With DFT (r2SCAN), we obtain for Pt2Ga3 intermetallic [P-3m1, #164] an energy of the lowest-lying plasmon of 14.43 eV and a hyperbolic bandwidth of 0.00 eV.
Calculations on the ytterbium nickel indium germanide Yb7Ni4InGe12 [P4/m, #83] with DFT (r2SCAN) yield an energy of the lowest-lying plasmon of 15.40 eV and a hyperbolic bandwidth of 0.00 eV.
With DFT (r2SCAN), we obtain for V4CN [P21/c, #14] an energy of the lowest-lying plasmon of 12.92 eV and a hyperbolic bandwidth of 0.00 eV.
Calculations on Ti4PN2 [Cmcm, #63] with DFT (r2SCAN) yield an energy of the lowest-lying plasmon of 20.11 eV.
Calculations on ZrFe4Al intermetallic [F-43m, #216] with DFT (r2SCAN) yield an energy of the lowest-lying plasmon of 16.75 eV.
Calculations on Nb6IrPt intermetallic [Pm-3, #200] with DFT (r2SCAN) yield an energy of the lowest-lying plasmon of 14.16 eV.
With DFT (r2SCAN), we obtain for the terbium palladium antimonide TbPdSb2 [P4/nmm, #129] an energy of the lowest-lying plasmon of 14.98 eV.
Calculations on the manganese gallium nitride Mn7GaN2 [P4/mmm, #123] with DFT (r2SCAN) yield an energy of the lowest-lying plasmon of 14.49 eV and a hyperbolic bandwidth of 0.00 eV.